DFT results

[r2SCAN] sulfur at the Σ5 (210)[001] symmetric tilt grain boundary in bcc tungsten, W substitutional site, 0.8 Å off the boundary plane, 1 solute/0.90 nm² (remark: this method missed its lab check): segregation energy from a substitutional site in bulk W (negative if bound) = -3.24 eV
[r2SCAN] rhenium at the coincidence-lattice interface between the (001) faces of W and TiN, solute coverage 1 atom per 0.80 nm², 8:9 coincidence cell, 45° rotation, TiN strained -0.2% and -0.2% (remark: not checked against measurements; an idealized interface, with no sites tried inside the TiN): segregation energy from a substitutional site in bulk W (negative if bound) (most stable site) = -0.50 eV